Calculated properties

TiMnCo2Ir2Ga2 (P-4m2) by DFT-r2SCAN => magnetic moment per atom 0.65 μB per atom
Y4NpS5 (I4/mmm) by DFT-r2SCAN => magnetic moment per atom 0.00 μB per atom
Rb2CuZnF6 (Pmmm) by r2SCAN+U => magnetic moment per atom 0.00 μB per atom
K6FeBr8 (I4/mmm) by r2SCAN+U+rVV10 => magnetic moment per atom 0.27 μB per atom
Ta2NbS6 (C2/m) by r2SCAN+rVV10 => magnetic moment per atom 0.00 μB per atom
Eu5In2Sb6 (Pbam) by r2SCAN+rVV10 => magnetic moment per atom 2.68 μB per atom
CsTi5Se8 (C2/m) by DFT-r2SCAN => magnetic moment per atom 0.00 μB per atom
VPd9Bi2 (P4/mmm) by DFT-r2SCAN => magnetic moment per atom 0.00 μB per atom
ZrCr2CP (Cmcm) by DFT-r2SCAN => magnetic moment per atom 0.14 μB per atom
Ce2GdRu2 (C2/c) by DFT-r2SCAN => magnetic moment per atom 0.00 μB per atom
MoCo2Ge3 (Pmc21) by DFT-r2SCAN => magnetic moment per atom 0.00 μB per atom
Fe3Pd12Ag (P4/mmm) by DFT-r2SCAN => magnetic moment per atom 0.88 μB per atom
Rb4MgPu3O12 (Im-3m) by DFT-r2SCAN => magnetic moment per atom 0.30 μB per atom
Y2FePuO8 (Cmmm) by r2SCAN+U => magnetic moment per atom 0.00 μB per atom
Sc6FeGe2 (P-62m) by DFT-r2SCAN => magnetic moment per atom 0.11 μB per atom
PbEuI4 (C2/m) by r2SCAN+rVV10 => magnetic moment per atom 1.17 μB per atom
MnPd2Cu2Au (Pmc21) by DFT-r2SCAN => magnetic moment per atom 0.00 μB per atom
YSc6Zr3 (P21/m) by DFT-r2SCAN => magnetic moment per atom 0.00 μB per atom
Cd3PuO6 (P-1) by r2SCAN+U => magnetic moment per atom 0.00 μB per atom
C14H24Cu2O18 (P-1) by r2SCAN+rVV10 => magnetic moment per atom 0.02 μB per atom
SrAcCrO4 (I4mm) by r2SCAN+U => magnetic moment per atom 0.00 μB per atom
Tl2CuHgI6 (C2/m) by r2SCAN+rVV10 => magnetic moment per atom 0.00 μB per atom
NiBSe3 (C2/m) by r2SCAN+rVV10 => magnetic moment per atom 0.00 μB per atom
TaVPt14 (P4/mmm) by DFT-r2SCAN => magnetic moment per atom 0.00 μB per atom
Fe5Ni6Ga (Immm) by DFT-r2SCAN => magnetic moment per atom 1.52 μB per atom
HfMn2Pt8 (C2/m) by DFT-r2SCAN => magnetic moment per atom 0.00 μB per atom
NbMoBr6Cl4 (P1) by r2SCAN+U+rVV10 => magnetic moment per atom 0.08 μB per atom
RbSrNpCl6 (P-31c) by r2SCAN+U => magnetic moment per atom 0.44 μB per atom
W2RuIr9 (P4/mmm) by DFT-r2SCAN => magnetic moment per atom 0.00 μB per atom
TlPuO4 (P21/c) by DFT-r2SCAN => magnetic moment per atom 0.00 μB per atom
spinel magnesium chromite by r2SCAN+U => magnetic moment per atom 0.00 μB per atom
La3GaSi2 (Pnma) by DFT-r2SCAN => magnetic moment per atom 0.00 μB per atom